Computed values

- Sc2Mn2FeCo3C2 in Fmmm: DFT-r2SCAN (remark: doubtful) largest normal-mode wavenumber at the simulation cell's Brillouin-zone center 686.7 cm⁻¹, orbital moment of the most magnetic element 0.029 Bohr magnetons, alloy formation enthalpy from the P4/mmm parent compounds ScMnCo2C and ScMnFe2C 9.088 meV/atom
- CdHg3Se4 in P-43m: PBE0-1/3 theoretical band gap 1.38 eV
- InSiTe3 in P-31m, substitutional Sr impurity at the In site (SrIn), 1 out of 6: HSE06+D3(BJ) (remark: doubtful: it includes the strain energy of another functional's geometry) ΔE_sub -1.53 eV
- SrCo2Ga5 in Immm: DFT-HSE06 theoretical band gap 0.00 eV
- Nb8Pd in Fmmm, (001) face, slab thickness = 20.6 Å: OFR2 (remark: doubtful: it includes the strain energy of another functional's geometry) surface energy γ 2.55 J m⁻²
- β-cristobalite SiO2 in I-42d, substitutional Re impurity at the Si site (ReSi), 1 out of 16: DFT-PBEsol (remark: doubtful: two programs disagree under PBEsol) maximum spin magnetic moment on a single atom 0.506 Bohr magnetons
- LaRuIn in P-62m, (10-10) surface, 6.4 Å film: r2SCAN+SOC mean density of states in a window of roughly ±0.2 eV centred on EF 0.419 states/eV per atom
- Sb2Ga2O4SeS in I4mm: DFT-HSE06 theoretical band gap 1.64 eV
- Mg3Cd2Zn3Se8 in Pm, substitutional Hg impurity at the Zn site (HgZn) (site 2 of 3), 1 out of 6: DFT-r2SCAN ΔE_sub 1.08 eV
- HfNb5B4 in P4/m: DFT-HSE06 theoretical band gap 0.00 eV
- BeCdZnTe3 in P3m1, (11-20) face, slab thickness = 8.5 Å: DFT-HSE06 theoretical minimum direct band gap 2.700 eV
- CuSbSnS4 in Imma, substitutional Pb impurity at the Sn site (PbSn), 1 out of 4: DFT (LDA) ΔE_sub 0.62 eV